ε-tricobalt nitride
functional: DFT-r2SCAN
E(lowest non-altermagnetic order) − E(lowest altermagnetic order): -33.8 meV per magnetic atom